DD-PBE0 on HSE06 geometries predicts that Fe on Ga's site next to Zn on Ga's site in beta-Ga2O3 [C2/m] (charge 0, spin 2, on the Ga site with 4 O at a mean 1.84 Å and the Ga site with 6 O at a mean 2.00 Å, about C1 symmetry, nucleus: Ga with 6 O at 1.92 to 2.06 Å, 3.07 Å from the atom with the most spin) (remark: the isotropic part lacks core polarization) has a ⁶⁹Ga isotropic hyperfine coupling of 10.3 MHz and a b(⁶⁹Ga) (axial hf term, A∥ = a + 2b) of 1.12 MHz.
PBEsol on HSE06 geometries gives Sc on Ga's site next to a vacancy of Ga in wurtzite GaN [P63mc] (charge 0, spin 3/2, about Cs symmetry, nucleus: Ga with 4 N at 1.93 to 1.95 Å, 3.89 Å from the atom with the most spin) (remark: the isotropic part lacks core polarization) a ⁶⁹Ga isotropic hyperfine coupling of -27.2 MHz and a b(⁶⁹Ga) (axial hf term, A∥ = a + 2b) of 1.17 MHz.